According to rev-vdW-DF2, TlWRb2F6 in Fm-3m, No. 225 has an average DOS within approximately ±0.2 eV of the Fermi level of 1.594 states/eV per atom.
At the SCAN level, ordered Zr0.5Ti0.5N in P4/mmm, No. 123 (+1% biaxial strain in the (110) plane) shows an average DOS within approximately ±0.2 eV of the Fermi level of 0.408 states/eV per atom and an avg. Fermi velocity v_F of 7.460 10⁵ m/s.
According to DFT (PBEsol), AlCu in R-3m has an average DOS within approximately ±0.2 eV of the Fermi level of 0.307 states/eV per atom, an avg. Fermi velocity v_F of 9.639 10⁵ m/s and an energy relative to the P-1 phase of 115.1 meV atom⁻¹.
At the AM05 level, Zn3Cu in P63/mmc, No. 194 shows an average DOS within approximately ±0.2 eV of the Fermi level of 0.213 states/eV per atom.
According to DFT (PBE), LiNiLa2Sb4 in P-4m2, No. 115 has an average DOS within approximately ±0.2 eV of the Fermi level of 0.420 states/eV per atom.
At the DFT (r2SCAN) level, Hf4ZrC4O in R3m shows an average DOS within approximately ±0.2 eV of the Fermi level of 0.275 states/eV per atom.
At the DFT (r2SCAN) level, InMg5 in P-62m, No. 189 (+0.8% biaxial strain in the (0001) plane) (remark: doubtful) shows an average DOS within approximately ±0.2 eV of the Fermi level of 0.414 states/eV per atom.
At the DFT (r2SCAN) level, ZnCu in Pm-3m, No. 221 (on the lattice of AuZn) shows an average DOS within approximately ±0.2 eV of the Fermi level of 0.271 states/eV per atom and an avg. Fermi velocity v_F of 13.58 10⁵ m/s.
At the r2SCAN+SOC level, GaAuS2 in P-3m1, No. 164 shows an average DOS within approximately ±0.2 eV of the Fermi level of 0.230 states/eV per atom and an avg. Fermi velocity v_F of 3.549 10⁵ m/s.
At the DFT (PBE) level, fcc Pb shows an average DOS within approximately ±0.2 eV of the Fermi level of 0.500 states/eV per atom and an avg. Fermi velocity v_F of 14.38 10⁵ m/s.
According to revTPSS, B20 MnSi in P213 (-1% biaxial strain in the (001) plane) has an average DOS within approximately ±0.2 eV of the Fermi level of 0.515 states/eV per atom, a spin polarization ratio near the Fermi energy of -71.86 % and a maximum spin magnetic moment on a single atom of 1.055 μ_B. As measured, unstrained MnSi (B20, P213) has an ordered moment of 0.4 μB (for Mn, approximate, helical ordered state).
According to r2SCAN+SOC, VW3 in Cmmm has an average DOS within approximately ±0.2 eV of the Fermi level of 0.446 states/eV per atom and an avg. Fermi velocity v_F of 5.738 10⁵ m/s.
At the DFT (LDA) level, Mo4Ta3Ti in Cmm2, No. 35 shows an average DOS within approximately ±0.2 eV of the Fermi level of 0.940 states/eV per atom.
According to DFT (PBEsol), Fe2PBr in R3m, No. 160 has an average DOS within approximately ±0.2 eV of the Fermi level of 0.997 states/eV per atom, an avg. Fermi velocity v_F of 1.403 10⁵ m/s, a spin polarization ratio near the Fermi energy of -70.47 % and a maximum spin magnetic moment on a single atom of 3.034 μ_B.
According to LDA (VWN), Hf2CS2 in I4/mmm, No. 139 (remark: doubtful) has an average DOS within approximately ±0.2 eV of the Fermi level of 0.076 states/eV per atom.
According to SCAN, Cs4Ge3S3 in Fmm2, No. 42 (remark: doubtful) has an average DOS within approximately ±0.2 eV of the Fermi level of 0.267 states/eV per atom.